DFT results

compound & method & result \\
\hline
RhAl (B2) at Al richness 0.8 & Quantum ESPRESSO (PBE, unrelaxed) & share of the leading facets 50.9 %; mean work function 4.67 eV; spread of the work function 241 meV \\
AgMg (B$_2$) system at a degree of Mg richness of 0.1 & VASP (PBEsol) & share of the leading facets 81.9 % \\